Computed values

Crystal & Case & Functional & Remark & Result \\
\hline
anatase cell of 8 TiO2 units with aluminum replacing 1 of the titanium atoms and 1 Li in the interstices & stress-free P222 cell, most stable atomic arrangement found, axes from the ideal anatase lattice (a ≤ b), evaluated for a single domain at 0 K with strain clamped & r2SCAN+rVV10 with PBEsol's Born charges and ε∞ & this method missed its lab check & b-axis relative permittivity between −1 and +1 MV/cm 55.4; field-induced polarization along b at 1 MV/cm 4.82 μC cm⁻²; energy-storage density W at E = 1 MV/cm (E ∥ b) 2.40 J/cm³ \\
TiO2 (anatase, 8 f.u. cell, 1 Sn in place of Ti) & (101) film at -2% biaxial strain, space group Cm, the ideal anatase cell's axes, single domain at 0 K and fixed strain & DFT (LDA) & the same calculation in r2SCAN+rVV10 missed its lab check & cross-plane relative permittivity εr from the D–E chord between ±1 MV/cm 52.8; polarisation response to a 1 MV/cm field normal to the film, in the less polarisable sense 4.57 μC cm⁻²; dielectric energy storage density under 1 MV/cm perpendicular to the film for the stiffer field sign 2.26 J/cm³ \\